Simulation summary

| formula | symmetry | functional | result |
|---|---|---|---|
| NaAcNbN3 | C2/c | r2SCAN with spin–orbit coupling | r2SCAN E$_{g}$ w/ SOC 1.21 eV |
| GeLa$_{4}$PSe$_{2}$ | P2/m, no. 10 | r2SCAN+rVV10 | ρλ product along the least favorable axis 31.5 ×10⁻¹⁶ Ω m² |
| Au$_{2}$Mg$_{3}$PdSc$_{3}$ | P-62m, no. 189 | r2SCAN | Im ε$_{inter}$ at ħω = 0.5 eV 69; Im ε$_{inter}$ at ħω = 0.75 eV 49; Im ε$_{inter}$ at ħω = 1 eV 34; Im ε$_{inter}$ at ħω = 1.25 eV 23; Im ε$_{inter}$ at ħω = 1.5 eV 27; Im ε$_{inter}$ at ħω = 2 eV 13 |
| C$_{13}$H$_{10}$BrN$_{3}$O | P-1, no. 2 | r2SCAN+rVV10 shifted to the HSE06 gap | long-wavelength limit of the optical refractive index n$_{∞}$ 1.84; electronic part of the relative permittivity (ε$_{el}$) 3.37; index of refraction n for 589 nm light 1.89; birefringence Δn at long wavelengths 0.412; refractive-index anisotropy at 589 nm 0.475; V$_{d}$ 20 |
| Sr2PdIn2Sn4 | I4/mmm | r2SCAN | modulus of rigidity 12.2 GPa; Young's modulus 34.0 GPa; negative ratio of transverse to axial strain 0.39; crystal density 6.67 g/cm3; bulk modulus 51.5 GPa; universal elastic anisotropy index 0.91 |
| C$_{7}$H$_{12}$ClO$_{6}$P | P-1, no. 2 | r2SCAN+rVV10 | effective mass of electrons at an angle of 6° to the crystallographic a axis 5.2 m₀; effective mass of electrons (13° from the normal to the a–c plane) 16 m₀; electron effective mass at 5° from the normal to the ab plane 42 m₀ |
| AuMg$_{2}$ | P-62m, no. 189 | r2SCAN | unscreened Drude plasma frequency ħω_p 5.87 eV; smallest principal Drude plasma energy ħω_p 5.77 eV; energy of the lowest plasmon mode 9.18 eV; plasmonic FOM (−Re ε/Im ε) at 633 nm 1.3; fraction of incident sunlight absorbed by an opaque specimen 19 %; daylight transmission at 10 nm thickness 23 % |
| molybdenum(IV) telluride | P6$_{3}$mc, no. 186 | r2SCAN+rVV10 | m$_{n}$* parallel to the (001) plane 0.68 m₀; electron effective mass along c 0.67 m₀ |
| Ga$_{2}$PtSr$_{8}$ | C2/m, no. 12 | r2SCAN+rVV10 | volume 41.9 Å3/atom |
| Ba2ScWO6 | C2/m | r2SCAN+U shifted to the HSE06 gap | refractive index at 589 nm for light polarized along b 2.21; RI at 589 nm (vibration direction 9° from a) 2.34; refractive index (589 nm, nearly ⊥ ab plane) 2.37 |
| Cu$_{4}$Mo | I4/mmm, no. 139 | r2SCAN | volume 12.3 Å3/atom |
| Nb$_{3}$O | R-3c, no. 167 | r2SCAN | wavelength of the reflectance dip 420 nm; reflectance R(λ$_{dip}$) 53 % |
| PdPt$_{4}$ | Immm, no. 71 | r2SCAN | volume scaling exponent of the magnetic moment 9.21; bulk modulus 247 GPa |
| Sr2ScInTe5 | Cmc21 | r2SCAN+rVV10 | magnitude of the In quadrupole coupling constant 177 MHz; highest nuclear quadrupole resonance frequency of indium 27.8 MHz |
| Ga$_{5}$Sr$_{2}$Zn | Cmcm, no. 63 | r2SCAN | CIE L* 80; a* value -1; b* (CIELAB color) -1; chroma C* 1 |
| TiAl3-type InPd$_{3}$ | I4/mmm, no. 139 | r2SCAN | density of electronic states at ε$_{F}$ 0.34 per eV per atom |